* trigonal CuAu₂ [P3̄m1]: r²SCAN+D4 density of states within about 0.2 eV of the Fermi energy 0.272 states/eV per atom, Fermi-surface average of v_F 12.04 10⁵ m/s
* Ti2MnOs [Fm-3m], at 6 GPa: DFT (PBEsol) density of states within about 0.2 eV of the Fermi energy 0.668 states/eV per atom, Fermi-surface average of v_F 4.319 10⁵ m/s, DOS spin polarization near E_F -20.03 %, maximum local spin moment 0.601 μ_B